Computed values

When Pd$_{2}$Sc$_{23}$Ga$_{7}$O$_{48}$ (P1) is calculated with HSE, the theoretical energy band gap is 3.03 eV. Experiment gives ZnSnP2 (chalcopyrite, I-42d) a band gap of 1.45 eV (300 K, direct, undoped). When zinc tin diphosphide (Pmc2$_{1}$) is calculated with r²SCAN, the theoretical energy band gap is 0.99 eV. We ran HSE on NaCaZrTaO$_{6}$ (P2$_{1}$) and found that its theoretical energy band gap is 5.23 eV. We ran G0W0 with spin-orbit coupling on Sc$_{2}$Ge$_{2}$Te$_{5}$ (P-3m1) and found that its theoretical energy band gap is 0.87 eV. When monoclinic lanthanum orthotantalate is calculated with an optimally tuned hybrid with spin-orbit coupling, the theoretical energy band gap is 5.61 eV. We ran HSE on ZrAuGa (P-6m2) and found that its theoretical energy band gap is 0.00 eV. When EuZnIn$_{12}$Se$_{7}$S$_{7}$ (P3) is calculated with HSE, the theoretical energy band gap is 1.12 eV. Experiment gives CuInSe2 (I-42d) a band gap of 1.0 eV (chalcopyrite, 298 K). When chalcopyrite copper indium selenide (I-42d) is calculated with HSE, the theoretical energy band gap is 0.75 eV. We ran HSE on dirubidium tetrathiomolybdate (Pnma) and found that its theoretical energy band gap is 2.29 eV. In the lab, Ba2OTe (P4/nmm) shows an optical gap of 3.0 eV (approximate value). We ran HSE on Ba$_{2}$OTe (P4/nmm) and found that its theoretical energy band gap is 2.64 eV. We ran r²SCAN on LiCu$_{3}$HfTe$_{4}$ (P-43m) and found that its theoretical energy band gap is 1.74 eV. When Zn$_{16}$GaGe$_{15}$N$_{32}$ (P1) is calculated with r²SCAN, the theoretical energy band gap is 0.00 eV.